| compound | symmetry | system | expt. | method | remark | result |
|---|---|---|---|---|---|---|
| CaB4O7 | Cmcm, no. 63 | - | CaB4O7 (amorphous): formation enthalpy = -786.2 kcal/mol (298 K, glass) | SevenNet-0 (machine-learned potential) | - | formation energy per atom -2.6 eV per atom |
| La2YSnSb (lanthanum yttrium tin antimonide) | Pmc21, no. 26 | - | - | DFT-r2SCAN | - | volumetric mass density 6.284 g cm⁻³; mean nearest-neighbour distance 3.206 Å; lattice parameter a 4.521 Å; unit cell dimension b 8.425 Å; lattice constant c 8.425 Å; ⟨d⟩ from the Sn site to its 9 NNs 3.350 Å |
| Zr-Au-Sn compound ZrAuSn | P-6m2, no. 187 | - | - | DFT-r2SCAN | - | D(E) averaged from about 0.2 eV below to about 0.2 eV above E_F 0.518 states/eV per atom; ΔE (vs. Pnma phase) 24.98 meV/atom |
| Fe-Co-Ni compound Fe4CoNi15 | P4/mmm, no. 123 | at p = 12 GPa | - | MACE-MPA-0 (machine-learned potential) | - | mean atomic volume 11 Å³/atom |
| Sr2MnO3 (strontium manganese oxide) | C2/c, no. 15 | +2% biaxial strain parallel to (001) | - | DFT-PBEsol | not the ground state | largest local magnetic moment (spin contribution) 4.117 μB; strain-induced change in total energy 4.872 meV/atom; mean in-plane normal stress in the tension-positive convention 2.647 GPa |
| Fe-Pd-Ni compound FePdNi | I4mm, no. 107 | - | - | AM05+SOC | - | magnetic moment per atom 1.3 μ_B/atom |
| S | P3221 | - | - | OFR2 | - | hole effective mass m_h* harmonically averaged over directions 1.806 m0 |
| FePt8 | I4/mmm | - | - | vdW-DF-C09 | doubtful: it includes the strain energy of another functional's geometry | formation energy per atom -0.1 eV per atom |
| Ti-Nb-Cu compound Ti2NbCu6 | P6/mmm, no. 191 | - | - | optB88-vdW | - | D(E) averaged from about 0.2 eV below to about 0.2 eV above E_F 0.581 states/eV per atom |
| Ba2LaCoO6 | Fm-3m | -1% biaxial strain in the (001) plane | - | DFT-r2SCAN | - | magnetic moment per atom 0.2 μ_B/atom |
| Co-Ni compound Co4Ni3 | I4/mmm, no. 139 | - | - | DFT-r2SCAN | - | magnetic moment per atom 1.3 μ_B/atom |
| In4NSb3 | R3m, no. 160 | - | - | DFT-PBEsol | - | D(E) averaged from about 0.2 eV below to about 0.2 eV above E_F 0.208 states/eV per atom |
| CoPd5 | Cmmm | at 2.5 GPa | - | DFT-PBEsol | - | D(E) averaged from about 0.2 eV below to about 0.2 eV above E_F 1.404 states/eV per atom; degree of spin polarisation around E_F -53.03 %; largest local magnetic moment (spin contribution) 2.096 μB |
| La4SnPbGe4 (lanthanum tin lead germanide) | P4/m, no. 83 | - | - | DFT-HSE06 | - | D(E) averaged from about 0.2 eV below to about 0.2 eV above E_F 0.288 states/eV per atom |
| Mo3VSe8 (molybdenum vanadium selenide) | Imm2, no. 44 | - | - | r2SCAN+rVV10 | - | formation energy per atom -0.8 eV per atom |
| Ti-Al compound Ti5Al11 | P4mm, no. 99 | - | - | DFT-r2SCAN | - | lattice parameter a 3.905 Å; lattice constant c 16.42 Å; volumetric mass density 3.555 g cm⁻³; mean nearest-neighbour distance 2.755 Å; minimum first-shell distance around Ti 2.740 Å; longest Ti bond length in the first coordination shell 2.922 Å |